HSE06 gives InCuSb [I4mm] a near-Fermi-level density of states (DOS, window half-width ≈ 0.2 eV) of 0.321 states/eV per atom.